First-principles data

At the TASK level, indium on the hafnium site near the interface of a-HfO2 on a-In3GaZn2O8 (d = 0.7 Å from interface 2 into a-HfO2, local coordination 8 × O) (remark: one site in one model; a metastable level in HSE06; the glass itself may hold the carrier; includes a wider rearrangement of the stack; involves a charge at which the stack's own anions bond to each other; the same calculation in HSE06 missed its lab check) shows a +1/0 CTL referenced to the VBM of amorphous In3GaZn2O8 of 0.12 eV.